Q: What does r2SCAN+rVV10 give for a surface Ru atom (bonded to H and 9 Ru; 1.2 Å below the adsorbate-free surface's top heavy atom) beside reacted HBr (split into Br (on Ru) and H (on Ru)) on O-precovered Ru(0001) (0.25 ML, hcp sites, 2×2) (surface coverage 0.99 nm⁻²) (remark: other products may be lower)?
A: The bond length Ru-H is 1.86 Å, the shortest bond length Ru-Ru is 2.56 Å and the longest bond length Ru-Ru is 2.74 Å.